With HSE06@PBE, we obtain for Sn2GeSiO8 (space group Cmmm) (+2.4% uniaxial strain along [001]) a computed band gap of 3.12 eV.